Simulation summary

Compound & Space group & System & Theory & Remark & Result & lab value \\
\hline
chalcopyrite CuGaS2 & I-42d & - & HSEsol, of the electrons alone, at long wavelengths & - & refractive index 2.544; birefringence 0.005 & refractive index = 2.67 (chalcopyrite), size of the birefringence = 0.0057 (ne < no) \\
Ge1 Zr3 & P4$_2$/n & - & r²SCAN & - & shear modulus 57 GPa; Young's modulus 147 GPa & - \\
F5 K2 Na1 O1 V1 & I4mm & - & harmonic phonons (r2SCAN+U, with PBEsol+U's Born charges) & - & lowest optical phonon at Γ (negative if imaginary) by r2SCAN+U 23 cm⁻¹; highest phonon at Γ without the LO shift by r2SCAN+U 938 cm⁻¹; lowest phonon among the waves that double the cell (negative if imaginary) by r2SCAN+U 31 cm⁻¹; most imaginary phonon (negative, or 0 if there is none) by r2SCAN+U 0 cm⁻¹; top of the phonon spectrum by r2SCAN+U 983 cm⁻¹; mean phonon frequency by r2SCAN+U 256 cm⁻¹ & - \\
AgCd3Cl8 & C2/m & - & r2SCAN+rVV10 & - & energy of formation -1.19 eV per atom & - \\
In1 Pr2 Pt2(100) surface & P4/mbm & - & r²SCAN & - & surface energy 1.11 J/m² & - \\
SrSiO3 & Pm-3m & - & r²SCAN & - & share of the positive part of the expansion at 300 K that modes with a negative Grüneisen parameter cancel, by r2SCAN 0.00 %; mean linear thermal expansion at 300 K in the full quasi-harmonic approximation by r2SCAN 11.1 10⁻⁶/K; thermal pressure coefficient with every mode excited by r2SCAN 9.28 MPa/K & - \\
Ba2MnO3 & C2/c & (11-1) surface & r2SCAN+U & - & surface energy 0.75 J/m² & - \\
Bi1 O7 Sr4(10$\bar{3}$) surface & P2$_1$ & - & r²SCAN & - & surface energy 0.82 J/m² & - \\
zinc-blende CdTe & F-43m & - & a fit to the RPA's screening (on r2SCAN's bands) & - & inverse range of the screening 1.12 Å⁻¹ & - \\
Al1 Fe1 Mn1(21$\bar{3}$0) surface & P6$_3$/mmc & - & r²SCAN & perhaps lowered by a distortion & surface energy 2.05 J/m² & - \\
chalcopyrite MgSnAs$_2$ & - & - & HSE06 with spin-orbit coupling & - & density-of-states mass of the n side's electrons 0.15 mₑ; calculated excess of its least direct gap over that gap 0.00 eV & - \\
Cu2 O7 Sr4 & P2$_1$/c & - & r2SCAN+rVV10 & - & density 5.52 g/cm³; energy above competing phases -37 meV/atom; cohesive energy 5.03 eV/atom & - \\
Ag2 Hg1 S2 Se2 Sn1 & C2 & - & HSE06 with spin-orbit coupling where it matters, averaged at 300 K, over all directions & - & mean hole mass in HSE06 0.84 mₑ & - \\
Sc2O & Fd-3m & spin-orbit: if heavy & phonons alone in r2SCAN, at 300 K & - & phonon-limited resistivity at 300 K 79.91 μΩ cm; mean free path of electrons at 300 K 5.5 nm & - \\
Ti2AlGe3 & Amm2 & - & linear response in r2SCAN & - & electron-phonon coupling λ in r2SCAN, with any correction for spin-orbit coupling 0.20 & - \\
CuCoMn4S8 & F-43m & - & r²SCAN & without scattering by electrons or spins; metallic, and in good metals electrons carry most of the heat; the lattice part leaves out scattering by electrons, so may be too high & lattice thermal conductivity along a at 300 K by the Boltzmann equation in r2SCAN 9.13 W/(m K); lattice thermal conductivity along b at 300 K by the Boltzmann equation in r2SCAN 9.13 W/(m K); lattice thermal conductivity along c at 300 K by the Boltzmann equation in r2SCAN 9.13 W/(m K); mean lattice thermal conductivity with one isotope of each element at 300 K by the Boltzmann equation in r2SCAN 9.15 W/(m K); lattice thermal conductivity in its best direction at 300 K by the Boltzmann equation in r2SCAN 9.13 W/(m K) & - \\